ordered CdSe0.2Te0.8 (space group No. 160), (010) facet, 9.1-Å-thick slab by SevenNet-l3i5 (machine-learned potential) => surface energy 0.18 J/m²
hexagonal germanium dioxide, (0001) facet, 5.8-Å-thick slab by GGA-PBE => surface energy 1.58 J/m²
CrTaO4 (space group Cmmm), (010) surface, 9.8 Å film by GGA-PBE (remark: doubtful: it includes the strain energy of another functional's geometry) => surface energy 0.63 J/m²
chalcopyrite cadmium germanium phosphide (space group No. 122), (110) facet, 4.0-Å-thick slab by r²SCAN => surface energy 0.60 J/m²
SnHfS3 (space group No. 62), (010) facet, 3.7-Å-thick slab by LDA (remark: doubtful: it includes the strain energy of another functional's geometry) => surface energy 0.58 J/m²
MgPb (space group No. 166), (11-20) facet, 8.9-Å-thick slab by PET-MAD-S 1.6 (machine-learned potential) => surface energy 0.52 J/m²
beta-Si3N4 (space group P63/m), (0001) surface, 7.3 Å film by PBE+D3(BJ) (remark: doubtful: it includes the strain energy of another functional's geometry) => surface energy 3.04 J/m² [observed: Si3N4 (phase not stated): mean surface energy = 1.8 J/m² (clean powder)]
NbZrN2 (space group No. 187), (11-20) facet, 7.6-Å-thick slab by GGA-PBEsol => surface energy 2.73 J/m²